Computed values

free-standing (100) slab of nonpolar orthorhombic (Pbcn) HfO₂ with 6 cation layers, Miller indices referred to a 4.9 × 5.7 × 5.2 Å cell, under +1.5% biaxial strain, clean surfaces by r²SCAN+rVV10 (remark: not checked against measurements) → cation interlayer distance d_1,2, counted from the surface and averaged over the two sides of the slab 2.392 angstrom, cation interlayer distance d_2,3, counted from the surface and averaged over the two sides of the slab 2.405 angstrom, cation interlayer distance d_3,4, counted from the surface and averaged over the two sides of the slab 2.403 angstrom